Calculated properties

compound & symmetry & system & method & remark & result \\
\hline
VCdZnN$_{3}$ & Cm, no. 8 & - & GGA-PBEsol & - & hole conductivity effective mass (directional harmonic mean) 1.121 m₀; median optical transition energy E$_{med}$ 4.145 eV \\
GaYN2 & P-3m1 & - & LDA & - & hole conductivity effective mass (directional harmonic mean) 0.778 m₀ \\
MgTe$_{2}$O$_{5}$ & C2/c, no. 15 & - & LDA & doubtful & hole conductivity effective mass (directional harmonic mean) 2.058 m₀ \\
MnK$_{2}$Cl$_{4}$Br$_{2}$ & I4/mmm, no. 139 & +2.4% strain applied along the [001] axis & N12 & doubtful & hole conductivity effective mass (directional harmonic mean) 1.533 m₀ \\
Mg3Zn2S2Te3 & Imm2 & - & BEEF-vdW & - & hole conductivity effective mass (directional harmonic mean) 0.439 m₀ \\
In$_{2}$O$_{3}$ (indium oxide) & C2/m, no. 12 & constrained to the Sc$_{2}$O$_{3}$ lattice & r²SCAN & - & hole conductivity effective mass (directional harmonic mean) 1.167 m₀ \\
CdH12TeO9 & R3 & at 3 GPa & r²SCAN & doubtful & hole conductivity effective mass (directional harmonic mean) 3.958 m₀ \\
ordered Al$_{0.8}$Ga$_{0.2}$N & I-4m2, no. 119 & - & vdW-DF-C09 & doubtful & hole conductivity effective mass (directional harmonic mean) 0.712 m₀ \\
W3S2Se2Te2 & P3m1 & at 0.5 GPa & r2SCAN+D3(BJ) & - & hole conductivity effective mass (directional harmonic mean) 0.956 m₀ \\
PbSbSe2I & C2/m & at 3 GPa & GGA-PBEsol & - & hole conductivity effective mass (directional harmonic mean) 0.429 m₀ \\
C7H5Bi & Pc & - & r2SCAN+D3(BJ) & - & hole conductivity effective mass (directional harmonic mean) 0.580 m₀ \\
PbHgKCs & Ama2, no. 40 & - & TASK & doubtful & hole conductivity effective mass (directional harmonic mean) 1.577 m₀ \\